{"formula": "SrCaZr10Bi2N5", "sg": "P-4m2", "xc": "r²SCAN", "E_form [eV atom⁻¹]": -1.28}
{"formula": "Cr2ZrTe4", "sg": "C2/m", "xc": "r2SCAN+rVV10", "calculated band gap E_g [eV]": 0.00}
{"formula": "Ni2Zn14Si17P31", "sg": "P2", "xc": "r2SCANh", "density [g/cm³]": 3.42, "E_hull (compound itself excluded from the hull) [meV/atom]": 40}
{"formula": "Li3Ta8Ir8Al3Sn3Ge2", "sg": "R3m", "xc": "r²SCAN", "E_form [eV atom⁻¹]": -0.68}